DFT results

[HSE06 on r2SCAN geometries] amorphous In2O3, O atom (bonded to 4 In at 2.11 to 2.30 Å), defect-free, quenched sample 2 (remark: such values missed their lab check; a learned potential made the glass): C_Q(¹⁷O) = -2.18 MHz
[RPBE//rev-vdW-DF2] HCO adsorbed on Ru(10-15) precovered with 0.6 cymene per nm², 1.69 nm² cell, cymene: p-cymene (remark: the same calculation in rev-vdW-DF2 missed its lab check on clean surfaces; the search may have missed a lower arrangement of the layer; the clean surface's cell may differ in width): change in adsorption energy relative to the clean surface (positive = weaker binding) = -0.04 eV
[ωB97X-D3(BJ)] gaseous NEtMe, name: ethylmethylaminyl radical: Hirshfeld Nα − Nβ for the CH2 group = 0.12, Hirshfeld ρs(N) = 0.75
[HSE06 hybrid DFT] tetragonal PbTiO3 [P4mm], S on O's site, on the 1b site with 1 Ti neighbours at a mean 1.76 Å (remark: an unsure finite-size correction; the host's gap is unsure): transition level ε(0/6+) measured from the VBM = 0.53 eV, transition level ε(0/6+) measured down from the CBM = 2.61 eV
[r2SCAN+rVV10] parallel bilayer of PtS2 with its upper layer shifted 5/12 of the cell's long diagonal from AbC CaB stacking, sites lettered from the bottom, anions in capitals, AbC AbC is at 1/3 (remark: not checked against measurements): total energy referenced to the AbC AbC stacking order = 18.68 meV per unit cell, d_int (distance between the layers' facing atomic planes) = 2.946 Å
[r2SCAN+rVV10 with HSE06 band edges] cubic ordered InAs0.25P0.75 [No. 215], phosphorus-site boron (B_P), atomically ordered alloy (remark: a further charge may be stable): most positive thermodynamically stable charge state = 0.00 e, lowest charge state that is stable = -2 e
[transition-state theory on optB88-vdW//r2SCAN+rVV10] a-HfO2 slab with 6.7 surface OH per nm², HfI4 adsorbed on a full inhibitor layer of (dimethylamino)trimethylsilane (bound by SiMe3(NMe2) + H* → SiC3H9* + C2H7N; 2.5 per nm²), less one molecule per cell,, supercell area 1.19 nm², p_gas = 10 Pa (remark: not checked against measurements; it binds more strongly between the inhibitors; one patch of a glass that a learned potential made; with estimated vibrations): log10 of the equilibrium site occupancy (fraction of sites) by the intact molecule at 250 °C, neglecting reactions = -3.8
[r2SCAN+rVV10] a-SiO2 slab with 4.1 surface OH per nm², thiophene adsorbed, 1.45 nm² of surface per supercell (remark: one patch of a glass that a learned potential made; the reference surface relaxed to a lower form; the slab has a lower form): shortest adsorbate–surface C–H distance (C of the adsorbate, H of the surface) = 2.20 Å, Bader charge of the adsorbate = 0.06 e
[scalar-relativistic Hartree-Fock] isolated neutral Al–Zn atom pair, energy: CM frame, scattering: classical, potential: repulsive part, state: lowest found (remark: not checked against measurements): σm at 100 eV = 2.94 Å², σm at 300 eV = 1.76 Å², σm at 1000 eV = 0.864 Å², σm at 3000 eV = 0.398 Å²
[PBE0-D3(BJ)/SMD//B3LYP-D4] aqueous Ti-O scission with H3PO4 as the etching species (Ti(OH)3-OTi(OH)3 cluster for TiO2), 3 additional explicit water molecules, 1 M etchant, alternative to the lowest pathway found, incoming group binds to the metal first (remark: this method missed its lab check; the metal has fewer neighbors than in many solids, so may react far more easily than its film; the metal may hold too few waters; ωB97M-V's barriers on metals are below measured ones; forms with a further bridge, which can be much lower, were left out): maximum Gibbs energy rise from the reactants or any minimum to a later transition state at 25 °C = 37.6 kJ/mol
[r2SCAN meta-GGA] amorphous InGaZnO4 of low density (5.24 g/cm³), O atom (bonded to 1 In, 1 Ga and 1 Zn; 2.98 Å from the defect) at an O vacancy holding one H (charge -1; as H on metal; the missing O was bonded to 1 In, 1 Ga and 1 Zn; nearest metals In at 1.5 Å, Ga at 1.7 Å, Zn at 1.9 Å, Zn at 3.4 Å and Zn at 3.4 Å) (remark: not checked against measurements; a learned potential made the glass; metals trap two of the electrons, and in HSE06 such forms are almost never as stable as charge +1; without the cell's charged background, about 0.2 eV higher per unit of positive charge; with the core hole its sign may differ): initial-state O 1s core-level shift (CLS) from the mean O binding energy in the defect-free film = 0.14 eV, initial-state ΔBE(O 1s) vs. the same atom without the defect = 0.22 eV
[RPBE] Σ3 [1-10] (441)/(225) asymmetrical tilt grain boundary in bcc tantalum (remark: the same calculation in r2SCAN missed its lab check; a lower structure may exist; may depend on the cell's size): GB energy = 1.112 J m⁻²
[r2SCAN+rVV10//rev-vdW-DF2] the reaction CH3CH2CH3* → CH3CH2CH2* + H* on Si-terminated HfSi(210) (axes b < c < a) (remark: the same calculation in rev-vdW-DF2 missed its lab check): activation energy (Ea) relative to the adsorbed reactant state = 1.13 eV, TS energy vs. gas-phase reactant = 0.58 eV
[r2SCAN+rVV10//rev-vdW-DF2] atomic Cl on Si-precovered Mo(321) (16.2 Si/nm²), slab area 1.11 × 10⁻¹⁴ cm² per cell (remark: the same calculation in rev-vdW-DF2 missed its lab check on clean surfaces; the surface itself rearranges): E_ads (negative if bound) = -3.39 eV, change in adsorption energy relative to the clean surface (positive = weaker binding) = 1.51 eV
[r2SCAN meta-GGA] amorphous In-Ga-Zn oxide (In:Ga:Zn = 1:1:2), O atom (bonded to 4 Zn at 1.92 to 2.09 Å), defect-free, quenched sample 2 (remark: such values missed their lab check; a learned potential made the glass): C_Q(¹⁷O) = 2.39 MHz, ηQ = 0.47
[r2SCAN with HSE06 band edges] bromellite (beryllium oxide), beryllium-site magnesium (Mg_Be) (remark: the carriers may be the host's own; the host's gap may be too narrow; the carriers probably lie mostly on the host's atoms): transition level ε(2-/0) measured from the VBM = 9.21 eV, transition level ε(2-/0) measured down from the CBM = 0.36 eV
[r2SCAN on r2SCAN+rVV10 geometries] a-Si:H with 10 at.% H (H12Si108 model), reaction Si-Si + H2O → Si-OH + H-Si of one molecule with one Si-Si bond, at one 2.43 Å bond picked for a low transition state and for a low product, with the attacked Si bonded to 4 Si, and the leaving Si to 4 Si at angles of 62°, 91° and 119° to the bond (remark: the same calculation in r2SCAN+rVV10 missed its lab check on reaction energies; a learned potential made the glass; some cells of the glass have a lower form): energy of the product minus that of the free molecule plus the empty glass = -1.70 eV
[ωB97M-V//ωB97X-D3(BJ)] gaseous Ru(C4H6)(CO)2, name: (butadiene)dicarbonylruthenium: Ru 4d contribution to the hole orbital after ionisation without geometry relaxation = 62 %, C 2p contribution to the hole orbital after ionisation without geometry relaxation = 24 %, O 2p contribution to the hole orbital after ionisation without geometry relaxation = 7 %, RMS radius of the orbital vacated by vertical ionization = 1.7 Å
[ωB97X-D3(BJ)] gaseous Ti(NEtMe)4⁻, doublet, anion of: tetrakis(ethylmethylamido)titanium: Ti–N distance (center to ligand) = 2.008 Å, minimum N-Ti-N angle = 104 deg, maximum N–Ti–N valence angle = 116 deg
[ωB97X-D3(BJ)] homogeneous gas-phase protolytic reaction between MoOF4 and HI producing MoOF3I and HF: new Mo–I bond length in the first product = 2.60 Å, BO_Mayer(Mo–I) of the new bond in product 1 = 1.21, q_Mo (Hirshfeld, product 1) = 0.98 e, r_H–F (new bond in product 2) = 0.93 Å, MBO(H–F) for the new bond in the second product = 0.97
[optB88-vdW//rev-vdW-DF2] dissociation of adsorbed (CH3)3CNH2 into (CH3)3CNH* and H* on Al-terminated Al3Ta(110) (remark: not checked against measurements): ΔE_rxn (species adsorbed separately) = -0.18 eV
[r2SCAN meta-GGA] hexagonal Zr5Pt3 [No. 193], DFT-r2SCAN optimised crystal structure: G/A (ballistic) across (0001) = 0.547 ×10¹⁵ S/m², G/A (ballistic) across (10-10) = 0.278 ×10¹⁵ S/m², G/A (ballistic) across (11-20) = 0.280 ×10¹⁵ S/m², G/A (ballistic) across (10-11) = 0.492 ×10¹⁵ S/m²
[PBEsol on r2SCAN+rVV10 geometries] freestanding (011)-oriented ZrO2 thin film 12 cation layers thick, cut from the ferroelectric orthorhombic Pca2_1 phase, polar axis along c, 1×2 supercell, 1 O²⁻ transferred from the negative to the positive surface per 76 Å² (remark: not checked against measurements): surface energy σ (mean of both faces) = 1.5 J m⁻², ΔE_tot w.r.t. the bulk P21/c phase = 339.9 meV per cation, parent-crystal ΔE vs. bulk monoclinic (P21/c) = 52.3 meV per cation, vacuum level offset ΔE_vac (positive polar face minus negative polar face) = -0.10 eV
[LAK on r2SCAN geometries] amorphous oxide with a metal composition of In:Ga:Zn = 5:1:6, O atom (bonded to 1 In, 1 Ga and 2 Zn; 2.64 Å from the defect) at an O vacancy holding one H (charge -1; as H on metal; the missing O was bonded to 1 In, 1 Ga and 2 Zn; nearest metals Zn at 1.9 Å, Ga at 1.9 Å, In at 2.2 Å, Zn at 2.3 Å and Zn at 3.4 Å) (remark: such values missed their lab check; a learned potential made the glass; it may ionize in a larger cell; metals trap two of the electrons, and in HSE06 such forms are almost never as stable as charge +1): C_Q(¹⁷O) = -2.51 MHz
[scalar-relativistic r2SCAN] isolated neutral V–Hg atom pair, lowest state found, E(AB) − E(A) − E(B) (remark: not checked against measurements): V(r = 0.7 Å) = 748.1 eV, V(r = 0.8 Å) = 439.6 eV, V(r = 0.9 Å) = 269.5 eV
[transition-state theory on optB88-vdW//r2SCAN+rVV10] a-Ta2O5 slab with 4.7 surface OH per nm², reaction O-H* + MoO2Cl2 → O-MoOCl2(OH)* at a full inhibitor layer of ethanol (bound by EtOH + OH* → C2H5O* + H2O; 4.7 per nm²), less one molecule per cell,, supercell area 1.27 nm², p_gas = 10 Pa (remark: not checked against measurements; one patch of a glass that a learned potential made; the product can fall back, so it assumes a further step that takes 1 s; the slab has a lower form; with estimated vibrations): log10 of the site-normalised net rate (s⁻¹) at 250 °C, parallel reactions not considered = -7.6, log10 of the site-normalised net rate (s⁻¹) at 400 °C, parallel reactions not considered = -9.0, log10 of the site-normalised net rate (s⁻¹) at 550 °C, parallel reactions not considered = -9.8
[r2SCAN meta-GGA] α-gallium oxide [No. 167], gallium-site tin (Sn_Ga), in the q = +1 charge state: Sn self-force constant along the softest principal axis = 26.8 eV/Å², on-site IFC of Sn (intermediate axis) = 32.0 eV/Å², on-site force constant of Sn along the stiffest direction = 32.0 eV/Å²
[LAK on r2SCAN geometries] amorphous oxide with a metal composition of In:Ga:Zn = 3:2:1, Zn atom (neighbours O at 2.00, 2.02, 2.02, 2.08 and 2.25 Å; nearest metal Zn at 2.97 Å; 2.31 Å from the defect) at interstitial H (charge 0; as H on metal; nearest metals Zn at 1.7 Å, Zn at 2.3 Å, Ga at 2.9 Å, Ga at 3.2 Å and Ga at 3.3 Å) (remark: a learned potential made the glass; the structure isn't a minimum in HSE06; this form is never the stable one in HSE06): site-projected s spin magnetisation (PAW sphere) = -0.002 electrons, p-electron spin moment of the atom within its PAW sphere = -0.002 electrons, atomic d spin population ρd within the PAW radius = 0.011 electrons
[PBEsol on HSE06 geometries] wurtzite aluminum nitride [No. 186], aluminum-site arsenic (As_Al), charge +1, spin 1/2, about Cs symmetry, nucleus: Al with 4 N at 1.87 to 1.89 Å, 1.88 Å from the atom with the most spin, mean of 2 alike (remark: this charge is never the stable one): ²⁷Al CQ = -2.81 MHz, Voronoi spin population of the atom = 0.006 electrons
[optB88-vdW//rev-vdW-DF2] RhCl2 adsorbed on Rh(211) already carrying 5.6 CO adsorbates per square nanometre, slab area 1.07 × 10⁻¹⁴ cm² per cell (remark: the same calculation in rev-vdW-DF2 missed its lab check on clean surfaces): formation energy relative to Rh(s), HCl(g) and H2(g) = -2.04 eV, change in adsorption energy relative to the clean surface (positive = weaker binding) = 0.44 eV
[r2SCAN+rVV10] wurtzite GaN with Y on 8.33% of the cation sites, (0001) film at 0% biaxial strain, one quasi-random Ga44Y4N48 cell (remark: not checked against measurements): static dielectric constant perpendicular to c at fixed strain = 10.12, static dielectric constant parallel to c at constant strain, ε∥^S = 11.57
[ωB97M-V//ωB97X-D3(BJ)] gaseous AlBr3(CO), name: tribromo(carbonyl)aluminium: Br 4p contribution to the hole orbital after ionisation without geometry relaxation = 100 %, RMS radius of the orbital vacated by vertical ionization = 2.5 Å